{"formula": "LaPd5Ag2", "sg": "I4/mmm", "xc": "r2SCAN", "real part of the dielectric function at 633 nm": -1.1, "imaginary relative permittivity (2nk) at 633 nm": 24}